First-principles data

Au1 Bi3 Pd1 (P2$_1$/m) | DFT (r2SCAN) | mass density: 11.96 g/cm^3 | formation energy ΔE$_{cp}$ relative to the most competing phases: 64 meV atom⁻¹ | cohesive energy (E$_{coh}$): 2.95 eV atom⁻¹ | density of states at the Fermi level: 0.43 per eV per atom
Cs1 Te3 W3 (P6$_3$/m) | r2SCAN+rVV10 | mass density: 8.63 g/cm^3 | formation energy ΔE$_{cp}$ relative to the most competing phases: -17 meV atom⁻¹ | cohesive energy (E$_{coh}$): 5.19 eV atom⁻¹ | density of states at the Fermi level: 0.15 per eV per atom
Ba2 Pb1 Pd1 (P2$_1$/m) | DFT-PBEsol | mass density: 6.99 g/cm^3 | density of states at the Fermi level: 0.10 per eV per atom
Ba3 Ge1 O5 (P4/mmm) | DFT (r2SCAN) | mass density: 6.40 g/cm^3 | formation energy ΔE$_{cp}$ relative to the most competing phases: 137 meV atom⁻¹ | cohesive energy (E$_{coh}$): 5.29 eV atom⁻¹; vs experimental value: Ba3 Ge1 O5 (tetragonal): density 5.79 g/cm³
Ga3 Mo1 Ti5 (P6$_3$/mcm) | DFT (r2SCAN) | mass density: 6.38 g/cm^3 | formation energy ΔE$_{cp}$ relative to the most competing phases: 52 meV atom⁻¹ | cohesive energy (E$_{coh}$): 4.61 eV atom⁻¹ | density of states at the Fermi level: 0.63 per eV per atom
Li12Ag12Cu10Se3I32 (P2) | r2SCAN+rVV10 | mass density: 4.72 g/cm^3 | formation energy ΔE$_{cp}$ relative to the most competing phases: 79 meV atom⁻¹ | cohesive energy (E$_{coh}$): 2.78 eV atom⁻¹ | density of states at the Fermi level: 0.18 per eV per atom
Mn2 Pd5 Sn1 (Pbam) | DFT (r2SCAN) | mass density: 10.14 g/cm^3 | formation energy ΔE$_{cp}$ relative to the most competing phases: 3 meV atom⁻¹ | cohesive energy (E$_{coh}$): 4.30 eV atom⁻¹ | density of states at the Fermi level: 0.20 per eV per atom
Ca1 N4 Y4 (P2/m) | DFT (r2SCAN) | mass density: 4.96 g/cm^3 | formation energy ΔE$_{cp}$ relative to the most competing phases: 101 meV atom⁻¹ | cohesive energy (E$_{coh}$): 5.83 eV atom⁻¹ | density of states at the Fermi level: 0.16 per eV per atom
BaLuCdPSe2 (Cmcm) | r2SCAN+rVV10 | mass density: 6.50 g/cm^3 | formation energy ΔE$_{cp}$ relative to the most competing phases: 57 meV atom⁻¹ | cohesive energy (E$_{coh}$): 4.45 eV atom⁻¹
Al1 Ni1 Ta1 (F$\bar{4}$3m) | DFT (r2SCAN) | mass density: 9.39 g/cm^3 | formation energy ΔE$_{cp}$ relative to the most competing phases: 109 meV atom⁻¹ | cohesive energy (E$_{coh}$): 5.78 eV atom⁻¹
H8 K2 Zn3 (Pc) | DFT (r2SCAN) | mass density: 2.48 g/cm^3 | formation energy ΔE$_{cp}$ relative to the most competing phases: 25 meV atom⁻¹ | cohesive energy (E$_{coh}$): 2.07 eV atom⁻¹
As1 Ir2 Ru2 Si3 (P2$_1$/c) | DFT (r2SCAN) | mass density: 11.04 g/cm^3 | formation energy ΔE$_{cp}$ relative to the most competing phases: 45 meV atom⁻¹ | cohesive energy (E$_{coh}$): 6.07 eV atom⁻¹ | density of states at the Fermi level: 0.21 per eV per atom
Ac1 Ge2 Ru2 (I4/mmm) | DFT-PBEsol | mass density: 9.95 g/cm^3 | density of states at the Fermi level: 0.37 per eV per atom
Al1 Re3 Sc2 (P6$_3$/mmc) | DFT (r2SCAN) | mass density: 10.97 g/cm^3 | formation energy ΔE$_{cp}$ relative to the most competing phases: -5 meV atom⁻¹ | cohesive energy (E$_{coh}$): 6.15 eV atom⁻¹ | density of states at the Fermi level: 0.62 per eV per atom
Ga2Se5 (C2/m) | r2SCAN+rVV10 | mass density: 5.10 g/cm^3 | formation energy ΔE$_{cp}$ relative to the most competing phases: 33 meV atom⁻¹ | cohesive energy (E$_{coh}$): 3.26 eV atom⁻¹
Al1 B1 Ni1 O4 (Pnma) | r2SCAN+U | mass density: 4.43 g/cm^3 | formation energy ΔE$_{cp}$ relative to the most competing phases: -3 meV atom⁻¹
Bi2Sn2Se5 (P21/m) | r2SCAN+rVV10 | mass density: 6.91 g/cm^3 | formation energy ΔE$_{cp}$ relative to the most competing phases: 31 meV atom⁻¹ | cohesive energy (E$_{coh}$): 3.26 eV atom⁻¹; vs experimental value: Bi2Sn2Se5 (orthorhombic): density 6.7046 g/cm³ (calculated from X-ray cell)
Ca1 Mg7 Ni2 O10 (C2/m) | r2SCAN+U+rVV10 | mass density: 4.20 g/cm^3 | formation energy ΔE$_{cp}$ relative to the most competing phases: 45 meV atom⁻¹
Ba1 O4 S1 (Pnma) | DFT (r2SCAN) | mass density: 4.45 g/cm^3 | cohesive energy (E$_{coh}$): 5.15 eV atom⁻¹; vs experimental value: density 4.5 g/cm³ (barite, pure), cohesive energy 2929 kJ/mol, or 5.06 eV per atom (298.15 K, enthalpy of atomisation at 298 K)
Hg13Te12 (P-42m), no spin | r2SCAN+rVV10 | mass density: 8.04 g/cm^3 | cohesive energy (E$_{coh}$): 1.68 eV atom⁻¹ | density of states at the Fermi level: 0.092 per eV per atom
Lu2Zr2O7 (P-1), no spin | DFT (r2SCAN) | mass density: 6.63 g/cm^3 | cohesive energy (E$_{coh}$): 7.35 eV atom⁻¹
H4 N7 O1 Re3 W1 (P3m1) | r2SCAN+rVV10 | mass density: 9.87 g/cm^3 | formation energy ΔE$_{cp}$ relative to the most competing phases: 26 meV atom⁻¹ | cohesive energy (E$_{coh}$): 5.32 eV atom⁻¹
S38 Ta6 Ti1 V12 W1 (P$\bar{3}$) | DFT (r2SCAN) | mass density: 4.64 g/cm^3 | formation energy ΔE$_{cp}$ relative to the most competing phases: 32 meV atom⁻¹ | cohesive energy (E$_{coh}$): 5.07 eV atom⁻¹ | density of states at the Fermi level: 0.25 per eV per atom
O27 Ru8 Tl8 (P$\bar{4}$m2) | DFT (r2SCAN) | mass density: 8.90 g/cm^3 | formation energy ΔE$_{cp}$ relative to the most competing phases: -4 meV atom⁻¹ | cohesive energy (E$_{coh}$): 4.40 eV atom⁻¹
Ca3PbS4 (Cmmm) | r2SCAN+rVV10 | mass density: 3.97 g/cm^3 | formation energy ΔE$_{cp}$ relative to the most competing phases: 21 meV atom⁻¹ | cohesive energy (E$_{coh}$): 4.76 eV atom⁻¹
Fe4 P2 Zr1 (P4$_2$/mnm) | DFT (r2SCAN) | mass density: 6.98 g/cm^3 | cohesive energy (E$_{coh}$): 5.07 eV atom⁻¹ | density of states at the Fermi level: 0.55 per eV per atom
Hg6 N8 Zr13 (P$\bar{3}$m1) | DFT (r2SCAN) | mass density: 9.45 g/cm^3 | formation energy ΔE$_{cp}$ relative to the most competing phases: 29 meV atom⁻¹ | cohesive energy (E$_{coh}$): 5.51 eV atom⁻¹ | density of states at the Fermi level: 0.34 per eV per atom
ScTaBC (Cmcm) | DFT (r2SCAN) | mass density: 8.41 g/cm^3 | cohesive energy (E$_{coh}$): 7.14 eV atom⁻¹ | density of states at the Fermi level: 0.327 per eV per atom
Pd2SnGe (P21/m) | DFT (r2SCAN) | mass density: 9.37 g/cm^3 | formation energy ΔE$_{cp}$ relative to the most competing phases: 16 meV atom⁻¹ | cohesive energy (E$_{coh}$): 4.28 eV atom⁻¹ | density of states at the Fermi level: 0.30 per eV per atom
Ga31BiAs8P24 (R3m) | r2SCANh | mass density: 4.57 g/cm^3
Cu3 P1 S1 Se3 (Pmn2$_1$) | DFT (r2SCAN) | mass density: 5.22 g/cm^3 | formation energy ΔE$_{cp}$ relative to the most competing phases: -1 meV atom⁻¹
F4 Rb2 Sr1 (Pbam) | r2SCAN+rVV10 | mass density: 3.86 g/cm^3 | formation energy ΔE$_{cp}$ relative to the most competing phases: 42 meV atom⁻¹ | cohesive energy (E$_{coh}$): 4.48 eV atom⁻¹